Computed values

Q: What does HSE06-D3(BJ)//r²SCAN+rVV10 give for the reaction N-H* + MgCp2 → N-Mg(C5H5)* + CpH (first ligand exchange) on Si(100)-(2×1) with one Si–NH$_{2}$ and one Si–H on every dimer (same-side NH$_{2}$ ordering along the row) (1.18 nm² cell) (remark: not checked against measurements)?
A: The overall reaction energy ΔE (isolated reactants → isolated products) is -0.14 eV, the net energy change for adsorption plus surface reaction, starting from separated reactants and excluding product desorption is -0.56 eV and the energy change on desorption of the product molecule (adsorbed → gas) is 0.42 eV.